- Ba1 Cu1 Dy2 O5 [#62]: r²SCAN+U (remark: 4f moments left out) spin contribution to the Cu magnetic moment 0.65 Bohr magnetons